DFT results

Formula	Case	Functional	Remark	Energy required to break the bond at T = 0 K [eV]
gas-phase dissociation SiMe(NH2)2 → SiMe(NH2) + NH2	-	r²SCAN-D4//ωB97X-D3(BJ)	not checked against measurements	2.91
the gas-phase dissociation SiCl3(dmae) → SiCl2(dmae) + Cl	dmae: 2-dimethylaminoethoxo	PBE0-D3(BJ)//ωB97X-D3(BJ)	not checked against measurements	4.38
reaction SnHBr₃(g) → SnHBr₂(g) + Br(g)	-	PBE0-D3(BJ)//ωB97X-D3(BJ)	not checked against measurements	3.12
gas-phase dissociation 1,3-C4H6 → CH2CHCCH2 + H	parent molecule: 1,3-butadiene	ωB97M-V//ωB97X-D3(BJ)	not checked against measurements	4.20